C4H6N6O3 (space group C2/c) was studied in HISS, where its calculated bandgap energy equals 3.95 eV.
C20Br14N4 (space group P-1, No. 2) (at a pressure of 3 GPa) was studied in HSE06+D3(BJ), where its calculated bandgap energy equals 1.80 eV.